r²SCAN predicts that a Ga atom (bonded to 4 O at 1.86 to 1.90 Å) in amorphous oxide of Ga and Zn in the atomic ratio 2:1 (quenched sample no. 8, free of defects) (remark: such values missed their lab check; a learned potential made the glass) has a gallium-71 quadrupolar coupling C_Q of 18.2 MHz and a η_Q of 0.59.
RPBE//rev-vdW-DF2 gives Co(iPr-amd)2 adsorbed on Co/Si-terminated CoSi(100) precovered with 3.8 I per nm² (1.56 nm² cell, iPr-amd: N,N'-diisopropylacetamidinate) (remark: the same calculation in rev-vdW-DF2 missed its lab check on clean surfaces; the search may have missed a lower arrangement of the layer; may be bound too weakly, as this method favours another spin) an adsorption energy, with more negative values meaning stronger binding of 0.56 eV.
rev-vdW-DF2 gives the N in-diffusion saddle point for the mixed Al–Ru termination of RuAl(110) (5.3 at./nm² of adsorbed N (4 per simulation cell), path linking the weakest-bound atom's most stable surface and subsurface (to 2.15 Å depth) sites, others as surface spectators) a height of N relative to the top atomic plane of the clean surface of -0.28 Å, a closest nitrogen–aluminum contact distance of 1.87 Å, a closest nitrogen–ruthenium contact distance of 1.91 Å, a shortest distance from this nitrogen atom to another nitrogen atom of the layer of 3.37 Å and a Bader charge on N of -1.62 e.
r²SCAN+rVV10 on r²SCAN geometries predicts that an extra Co atom in amorphous SrTiO3 (Fermi level at mid-gap) (remark: not checked against measurements; a learned potential made the glass) has a charge state with the lowest formation energy of 2 e.
PBEsol on r²SCAN geometries gives vacancy-assisted germanium migration in ScAl (space group Pm-3m) (replacing aluminum, with an aluminum-site vacancy as its partner) (remark: not checked against measurements; the whole cell distorts, so it may depend on the cell's size; an upper bound; activation energies built on it missed their lab check) an E_m (3D) of 2.65 eV and a highest transition-state energy among the impurity hops, referenced to the ground-state impurity–vacancy complex of 2.14 eV.
ωB97X-D3(BJ) predicts that the transition state of the gas-phase ligand exchange Co(acac)2 + AlH(CH3)2 → CoH(acac) + Al(acac)(CH3)2 (quartet path, step 2 of 2; acac: acetylacetonate) has a distance between the Al and O atoms that become bonded in the reaction of 1.86 Å and a Mayer bond order of the Al–O bond formed in the reaction of 0.75.
r²SCAN+rVV10 predicts that AlEt3 adsorbed on Si(100)-(2×1), with one NH2 and one H on each dimer, and every NH2 on the same side of the row (coverage 0.85 per nm², intact) has a deformation energy of the substrate of 0.24 eV, an adsorbate deformation energy of 0.38 eV, an adsorbate-surface interaction energy E_int at the adsorbed geometry of -2.10 eV and a nonlocal vdW term of the adsorption energy of -0.46 eV.
B3LYP-D4/C-PCM gives the third intermediate in the aqueous cleavage of the Si-O bond of Si(OSiH3)(OH)2-OH (a cluster model of SiO2) by HF2⁻ with NH4⁺ (3 further explicit waters, etchant at 1 mol/L, its parts already together, associative path; at this point: adduct) a Si-O bond distance (bond to the leaving group) of 1.888 Å, a new Si–F bond length of 1.707 Å and a bond angle between the newly attached and departing groups of 177 degrees.
r²SCAN gives an O atom (bonded to 1 In and 2 Ga; 2.76 Å from the defect) at interstitial H (charge -1; as H on metal; nearest metals Zn at 1.6 Å, Ga at 1.8 Å, Ga at 2.4 Å, Ga at 2.8 Å and Ga at 2.9 Å) in amorphous indium gallium zinc oxide with an atomic ratio of In:Ga:Zn = 1:4:1 (remark: such values missed their lab check; a learned potential made the glass; usually not the lowest form at this charge; includes a lasting rearrangement of the glass) a C_Q(¹⁷O) of 5.33 MHz and a η_Q of 0.29.
ωB97M-V/C-PCM//B3LYP-D4 gives the cleavage by aqueous HCl of the Ti–N bond in a TiF3-NHTi(OH)3 cluster modeling the oxidized surface of titanium nitride (1 M pre-complexed etchant, +3 explicit H2O, new metal-ligand bond forms first) (remark: this method missed its lab check; the change with temperature is unreliable; the metal has fewer neighbors than in many solids, so may react far more easily than its film; the metal may hold too few waters; ωB97M-V's barriers on metals are below measured ones; forms with a further bridge, which can be much lower, were left out) a base-10 logarithm of the per-bond Eyring rate in s⁻¹ at 80 °C and a pre-associated etchant concentration of 1 mol L⁻¹ of 7.7.
transition-state theory on rev-vdW-DF2 with r²SCAN+rVV10's prefactor predicts that an isolated Pd atom adsorbed on the basal plane of single-layer 1T-ZrS2 (remark: the same calculation in r2SCAN+rVV10 missed its lab check on barriers) has a rate constant k_hop(25 °C) per path, easiest direction of 0.38 s⁻¹, a rate constant k_hop(100 °C) per path, easiest direction of 150 s⁻¹, a rate constant k_hop(250 °C) per path, easiest direction of 130000 s⁻¹ and a rate constant k_hop(400 °C) per path, easiest direction of 5.8e+06 s⁻¹.
ωB97M-V//r²SCAN+rVV10 predicts that the reaction Si2H6(g) → SiH3* + SiH3* (dissociative adsorption; SiH3 goes to the Ga atom and SiH3 to the As atom) at two bonded surface atoms (bare Ga and bare As) on clean GaAs(110) (1.35 nm² cell) (remark: not checked against measurements) has a pre-reaction adsorption energy, negative when bound of -0.50 eV and an energy change on going from the separated reactants to the product of -1.14 eV.
HSE06 on r²SCAN geometries gives an O atom (bonded to 3 In and 1 Ga; 3.34 Å from the defect) at an O vacancy holding one H (charge -1; as H on metal; the missing O was bonded to 2 In and 2 Zn; nearest metals In at 1.7 Å, In at 2.0 Å, Zn at 2.3 Å, Zn at 2.9 Å and Ga at 3.6 Å) in amorphous indium gallium zinc oxide with an atomic ratio of In:Ga:Zn = 5:1:3 (remark: such values missed their lab check; a learned potential made the glass; it may ionize in a larger cell; metals trap two of the electrons, and in HSE06 such forms are almost never as stable as charge +1) a C_Q(¹⁷O) of -2.77 MHz.
optB88-vdW//rev-vdW-DF2 gives the reaction 3 Hf(N(CH3)2)4(g) + 9/2 N2H4(g) → Hf3N4(s) + 12 CH3NCH2(g) + 15/2 H2(g) + 5 NH3(g) (remark: this method missed its lab check, putting depositions too far uphill) a ΔE_rxn (electronic) of 2.84 eV, a ΔG at 200 °C with each gas at 1 bar of -10.71 eV, a ΔG at 300 °C with each gas at 1 bar of -12.98 eV and a ΔG at 400 °C with each gas at 1 bar of -15.28 eV.
rev-vdW-DF2 gives a bilayer of BiTeI (I-Bi-Te from the bottom) on BiTeI (Te-Bi-I from the bottom) midway between AbC AcB and AbC BaC stacking (sites lettered from the bottom, anions in capitals) (remark: not checked against measurements; sensitive to the choice of valence shells) an energy measured from that of the AbC AcB stacking sequence of 17.82 meV per unit cell and a van der Waals gap (distance between facing atomic planes) of 3.424 Å.
HSE06 on r²SCAN geometries predicts that an O atom (bonded to 3 Ga; 3.01 Å from the defect) at an O vacancy (charge +2; the missing O was bonded to 2 Ga and 2 Zn; nearest metals Zn at 2.1 Å, Ga at 2.5 Å, Ga at 2.6 Å, Ga at 2.6 Å and Zn at 2.7 Å) in amorphous oxide of Ga and Zn in the atomic ratio 1:2 (remark: such values missed their lab check; a learned potential made the glass) has a C_Q(¹⁷O) of -5.53 MHz.
rev-vdW-DF2 gives the band of the antisymmetric N-H stretch of weakly hydrogen-bonded NH2 bonded to Hf and Si (one mode per cell) at the reacting site after the step N-Hf(NH2)(NEtMe)2* + NH3 → N-Hf(NH2)2(NEtMe)* + HNEtMe (earlier: Hf(NEtMe)4 binds at N-H and loses NEtMe as HNEtMe, then NH3 replaces the grafted group's NEtMe with NH2, releasing HNEtMe) on β-Si3N4(0001) with 6.0 NH2 and 6.0 NH per nm² (1.5 nm² cell) (remark: such values missed their lab check in r2SCAN+rVV10; the product may have lower forms) an ω_harm of 3422 cm^-1.
r²SCAN molecular dynamics gives one impact of a neutral 25 eV Ar atom on W(110) loaded with 14.2 F per nm², starting from the bare surface (θ_i = 0°, impact parameters 1.68 Å to F (1.6 Å above the top) and 1.37 Å to F (1.3 Å above the top), T = 0 K, depth zero at the host's topmost atom and positive inward) (remark: one trajectory, not a mean) a kinetic energy carried by the projectile 44.2 fs into the trajectory of 0.97 eV, a kinetic energy carried by the projectile 63.5 fs into the trajectory of 3.17 eV, a kinetic energy carried by the projectile 77.5 fs into the trajectory of 4.58 eV, a kinetic energy carried by the projectile 90.9 fs into the trajectory of 5.16 eV, a kinetic energy carried by the projectile 103.8 fs into the trajectory of 5.32 eV and a kinetic energy carried by the projectile 116.7 fs into the trajectory of 5.30 eV.
PBEsol ΔSCF on r²SCAN geometries gives Se on S's site next to a vacancy of S in 2H-MoS2 (space group P63/mmc) (2H polytype, at the measured lattice, charge 0, atom: Mo with 4 S at 2.36 to 2.39 Å and 1 Se at 2.51 Å, 2.4 Å from the defect) (remark: such values missed their lab check, which had only other elements) an E_B(Mo 3d) − E_B(Mo 3d, perfect crystal) of -0.21 eV.
HSE06 on r²SCAN geometries gives amorphous Hf2Si2O5N2 with one added Mo atom (q = +5 e, Fermi level in mid-gap, arithmetic mean over the global-minimum sites of the cells) (remark: not checked against measurements; a learned potential made the glass) a solution energy relative to an isolated Mo atom of -0.77 eV.
r²SCAN+rVV10 predicts that the etch step *TiF + *O + HF(g) + H2O(g) → *TiF-F + *O-H + H2O(g) (HF splitting its H-F bond over TiF and O, with H2O as the proton's relay) on rutile TiO2(110) after surface fluorination to a terminal F coverage of 5.2/nm² and a bridging F coverage of 5.2/nm² (in-plane supercell area: 1.15 nm2) (remark: sensitive to the slab's thickness; the surface is metastable, as it has a lower form) has a zero-point correction to the co-adsorption energy of both molecules before reaction of 0.16 eV and a ZPE(separated products) − ZPE(separated reactants) of 0.15 eV.
HSE06 on r²SCAN+rVV10 geometries predicts that Sn-doped polar orthorhombic HfO2 (Pca2₁) with Sn on 6.25% of cation sites (0% biaxial strain relative to the polar phase's (111) plane, lowest-energy orientation for this phase, one Hf30Sn2O64 SQS cell) (remark: not checked against measurements) has a calculated energy gap (counting any defect levels) of 5.58 eV.
ωB97X-D3(BJ) predicts that the reactant complex of the gas-phase ligand exchange VCl4 + Al(C2H5)3 → V(C2H5)Cl3 + Al(C2H5)2Cl (doublet) has a S − S(separated reactants) at 298 K and 1 bar of -166.2 J/(mol K), a sum of Hirshfeld charges on the atoms of the first reactant of 0.24 e and a spin density summed over the first reactant's atoms of 1.00.
HSE06 + one-dimensional multiphonon theory gives Si_{Al}-V_{N} in 2H-AlN (total spin moment of 1 μB in the +3 charge state and 0 μB in the +2 charge state, with a metastable structure in the +3 charge state) (remark: one charge is never the lowest (negative U); the pair isn't bound at some charges; the repulsion is overstated; such values missed their lab check badly, and real capture can be far faster) a direct multiphonon hole capture cross-section at 300 K, charge state +2 of 1.5e-23 cm², a direct multiphonon hole capture cross-section at 450 K, charge state +2 of 1.9e-22 cm², a direct multiphonon hole capture coefficient at 300 K for the defect in charge state +2 of 1.4e-16 cm³/s and an activation energy of the hole capture cross section near 300 K for charge state +2 of 0.18 eV.